r2SCAN+rVV10 gives the reaction CoCp(CO)2 → Co(C5H5)(CO)* + CO (CoCp(CO)2 = dicarbonyl(cyclopentadienyl)cobalt) on methylated amorphous SiO2 (a model of SiOCH), with 2.8 Si-CH3 and 1.4 OH per nm² (1.45 nm² cell) (remark: this method missed its lab check on barriers; one patch of a glass that a learned potential made; the slab may have a lower form) a transition-state energy relative to the adsorbed state of 1.96 eV and a TS energy relative to separated reactants of 1.21 eV.
rev-vdW-DF2//r2SCAN+rVV10 predicts that the reaction C (second layer) + Si (top layer) → C (top layer) + Si (second layer) (direct exchange between the top two layers; the two bonded atoms swap places directly, with no adatom or vacancy to help) on clean strained-Si (001) surface (2×1, +3.0% in-plane strain) (2.51 nm² surface cell) (remark: not checked against measurements; a bare dimer is flat rather than buckled in some state; a structure isn't fully relaxed; its electronic state is in doubt; on this stretched face a flat dimer may be lower; the path was followed in a higher electronic state; the surface rearranged as it relaxed) has a reaction barrier starting from an intermediate, E_act of 1.36 eV and a reverse activation energy from an intermediate of 1.88 eV.
rev-vdW-DF2 on r2SCAN+rVV10 geometries predicts that the reaction Si-O + NH3 → Si-NH2 + H-O of one molecule with one Si-O bond in Si2N2O in the amorphous state (reaction at the bond whose TS lies lowest of those examined) (remark: barely checked against measurements; a learned potential made the glass; probably about 0.2 eV too low, to judge by coupled cluster on molecules; the attacked bond doesn't fully break) has a barrier to reaction from the molecule's energetically most favourable state beside the bond of 1.26 eV.
HSE06-D3(BJ)//r2SCAN+rVV10 gives the reaction Ge2H6(g) → GeH3* + GeH3* (dissociative adsorption) at the two atoms of the upper terrace's last dimer (bare Si and bare Si) on otherwise H-covered Si(001)-2×1 with rebonded SB steps (4.73 nm² cell) (remark: r2SCAN+rVV10 missed its lab check on barriers) a forward reaction barrier from the adsorbed state of 0.56 eV, a transition state energy with respect to the isolated reactants of 0.03 eV and a max(Ej − Ei) over all states i and later states j of the reaction path of 0.56 eV.
ωB97M-V//r2SCAN+rVV10 gives the reaction [C4H9O3P]H* + HfCl4 → [C4H9O3P]HfCl3* + HCl at a full inhibitor layer of butylphosphonic acid (bound by BuPO3H2 + OH* → PC4H10O3* + H2O; 3.4 per nm²) on a-MoO3 surface (4.1 OH nm⁻²) representing the native oxide of molybdenum (1.46 nm² supercell) (remark: not checked against measurements; a structure isn't fully relaxed; from a constrained structure, not a true saddle; one patch of a glass that a learned potential made) a transition-state energy relative to the adsorbed state of 0.52 eV.
rev-vdW-DF2//r2SCAN+rVV10 gives the etch step *RuF3 + *F → RuF4(g) (the Ru is an adatom, and takes F from the terrace) on Ru(0001) with 8.9 F per nm² on its terrace (1.01 nm² cell) (remark: not checked against measurements; the path was followed in a higher electronic state) an activation barrier relative to the initial state of 0.05 eV and a reverse activation barrier relative to the adsorbed products of 0.32 eV.
RPBE//r2SCAN+rVV10 predicts that the reaction Si2H6(g) → Si2H5* + H* (dissociative adsorption; Si2H5 goes to the Ge atom and H to the Si atom) at neighbouring atoms of two dimers in one row (bare Si and bare Ge) on clean Si(001)-2×1 (2.36 nm² cell) (remark: r2SCAN+rVV10 missed its lab check on barriers; a state with two lone dangling bonds may have a lower, spin-polarized form) has a forward reaction barrier from the adsorbed state of 0.39 eV, a transition state energy with respect to the isolated reactants of 0.55 eV, a reverse reaction barrier of 1.47 eV and a max(Ej − Ei) over all states i and later states j of the reaction path of 0.55 eV.
rev-vdW-DF2//r2SCAN+rVV10 predicts that the reaction OH* + triazole → C2H2N3* + H2O (triazole = 1,2,4-triazole) on amorphous HfO2 with 6.7 OH per nm² (1.19 nm² cell) (remark: r2SCAN+rVV10 missed its lab check on barriers; a lower path may exist; one patch of a glass that a learned potential made) has a transition-state energy relative to the adsorbed state of 0.65 eV and a TS energy relative to separated reactants of -0.66 eV.